rhombohedral Bi$_{2}$SeS$_{2}$ in R3m, #160 by DFT-HSE06 => theoretical minimum direct band gap 1.07 eV